DFT results

Q: What does r2SCAN give for interstitial H at the Σ3 (112)[1-10] symmetric tilt grain boundary in diamond-cubic Si (most stable site, charge +1, one solute atom per 1.45 nm²) (remark: no finite-size charge correction)?
A: The closest H-Si separation at the solute atom is 1.65 Å, the Bader partial charge of the H impurity atom is -0.70 e and the hydrogen solute atomic volume from Voronoi analysis is 17.3 Å³.